decomposition of surface-bound NH$_{2}$N to surface-bound NH$_{2}$ and nitrogen adatom on Rh(111) / optB88-vdW//rev-vdW-DF2 (remark: not checked against measurements) / surface reaction energy ΔE, each adsorbate in its own cell: -1.05 eV
a-SiO$_{2}$ with a surface OH coverage of 4.1 per nm², reaction O-H* + SnCl4 → O-SnCl3* + HCl, cell footprint 1.45 nm² / HSE06-D3(BJ)//r2SCAN+rVV10 (remark: not checked against measurements; one patch of a glass that a learned potential made; the slab has a lower form) / energy change of reaction from isolated reactants to adsorbed products: -0.08 eV / E(separated products) − E(separated reactants): 0.22 eV / ΔE$_{des}$ (gaseous product): 0.31 eV
amorphous Si3N4 with 4.3 NH2 and 4.3 NH per nm², reaction MoO2Br2 → MoO2Br2* (in which the surface's Si-N bond parts) at a full inhibitor layer of acetylacetone (enol) (bound by Hacac + NH2* → C5H7O2* + NH3; 3.4 per nm²), less one molecule per cell,, 1.16 nm² cell / optB88-vdW//r2SCAN+rVV10 (remark: not checked against measurements; its edge-sharing tetrahedra may be unusually reactive; one patch of a glass that a learned potential made; the slab has a lower form) / energy change of reaction from isolated reactants to adsorbed products: -1.08 eV
decomposition of surface-bound MoO(CH$_{3}$)Cl$_{2}$ to surface-bound Mo(CH$_{3}$)Cl$_{2}$ and oxygen adatom on Mo(110) / rev-vdW-DF2 (remark: this method puts whole depositions too far uphill; a bond is so stretched that an adsorbate may be little more than its pieces) / surface reaction energy ΔE, each adsorbate in its own cell: -0.36 eV
elementary step CH$_{3}$CHCHC* → CH$_{2}$CHCHC* + H* at the N/Ti-terminated (100) surface of TiN / r2SCAN+rVV10//rev-vdW-DF2 (remark: not checked against measurements) / surface reaction energy ΔE, each adsorbate in its own cell: 0.62 eV
a-HfO$_{2}$ with a surface OH coverage of 6.7 per nm², reaction O-H* + HfCl4 → O-HfCl3* + HCl at a full inhibitor layer of hexanethiol (bound by HexSH + OH* → C6H13S* + H2O; 4.2 per nm²), cell footprint 1.19 nm² / ωB97M-V//r2SCAN+rVV10 (remark: not checked against measurements; one patch of a glass that a learned potential made; the separated products may be too high) / E(separated products) − E(separated reactants): 0.19 eV
I-covered Co(0001) (1.2 I atoms per nm² on the terrace), etch step *Co + *I → CoI(g) (the Co is an adatom, and takes I from the terrace), simulation cell with a 0.84 nm² cross-section parallel to the surface / RPBE//r2SCAN+rVV10 (remark: not checked against measurements; the open-shell product is less sure) / reaction energy including product desorption: 3.02 eV / energy to desorb the gaseous product: 2.95 eV
H-covered Si(001)-2×1, with one Ga atom just under the site, reaction H* + H* → H2(g) (recombinative desorption) at the two atoms of one dimer (Si-H and Si-H), cell cross-section 2.36 nm² parallel to the surface / RPBE//r2SCAN+rVV10 (remark: not checked against measurements) / ΔE$_{rxn}$ (separated products): 1.27 eV / ΔE$_{rxn}$ (adsorbed products, before desorption): 1.30 eV / desorption energy of the volatile product: -0.02 eV
reaction Ti(CH3NCH2)(N(CH3)2)3* → Ti(N(CH3)2)3* + CH3NCH2* on Al-terminated Al3Ti(110) / optB88-vdW//rev-vdW-DF2 (remark: this method puts whole depositions too far uphill) / surface reaction energy ΔE, each adsorbate in its own cell: -0.60 eV
clean C54-TiSi$_{2}$(001), reaction HfCpCl3 → Hf(C5H5)Cl2* + Cl* (HfCpCl3 = trichloro(cyclopentadienyl)hafnium), cell footprint 1.57 nm² / RPBE//r2SCAN+rVV10 (remark: not checked against measurements; other bonds change too; the slab has a lower form) / energy change of reaction from isolated reactants to adsorbed products: -1.35 eV
Cu$_{2}$O(100) with 5.6×10¹⁴ cm⁻² bridging OH (copper native oxide model), reaction OH* + H2 → H* + H2O, cell footprint 1.43 nm² / r2SCAN+rVV10 (remark: not checked against measurements) / E(separated products) − E(separated reactants): 0.10 eV
a-TiO$_{2}$ with a surface OH coverage of 4.1 per nm², reaction O-H* + MoO2Cl2 → O-MoO2Cl* + HCl at a full inhibitor layer of 3-hexyne (bound by hexyne + H* → C6H11*; 2.7 per nm²), less one molecule per cell,, cell footprint 1.46 nm² / rev-vdW-DF2//r2SCAN+rVV10 (remark: not checked against measurements; one patch of a glass that a learned potential made; the separated products may be too high) / E(separated products) − E(separated reactants): -0.30 eV
the reaction HF* → F* + H* on Al-terminated θ-CuAl2(001) / r2SCAN+rVV10//rev-vdW-DF2 (remark: not checked against measurements) / surface reaction energy ΔE, each adsorbate in its own cell: -1.60 eV
reaction CoH(tmeda)Cl* → Co(tmeda)Cl* + H* on Al/Co-terminated CoAl(110), tmeda: tetramethylethylenediamine / rev-vdW-DF2 (remark: this method puts whole depositions too far uphill; the program warned about an electronic state) / surface reaction energy ΔE, each adsorbate in its own cell: 0.00 eV
OH-terminated a-MoO$_{3}$ (4.1 OH/nm²) as a model for molybdenum native oxide, reaction O-H* + HfI4 → O-HfI3* + HI, cell footprint 1.46 nm² / optB88-vdW//r2SCAN+rVV10 (remark: not checked against measurements; a structure isn't fully relaxed; one patch of a glass that a learned potential made) / E(separated products) − E(separated reactants): -0.83 eV / ΔE$_{des}$ (gaseous product): 0.49 eV
hydroxylated m-ZrO$_{2}$(001) with 7.5 bridging OH groups per nm², reaction O-H* + Hf(NMe2)4 → O-Hf(NMe2)3* + HNMe2 (first ligand exchange), cell cross-section 1.07 nm² parallel to the surface / ωB97M-V//r2SCAN+rVV10 (remark: not checked against measurements) / E(separated products) − E(separated reactants): -2.54 eV / reaction energy at the most stable site found, from separated reactants to separated products: -3.08 eV / reaction energy ΔE, separated reactants → adsorbed products (before desorption): -3.19 eV / desorption energy of the volatile product: 0.65 eV